compound, space group, system, method, density of electronic states g(E) within roughly 0.2 eV on either side of the Fermi level [states/eV per atom], Fermi velocity averaged over the Fermi surface [10⁵ m/s]
IrSi (iridium monosilicide), "Pmmn, orthorhombic", using the NiSi cell parameters, MS-B86bl, 0.738, 3.574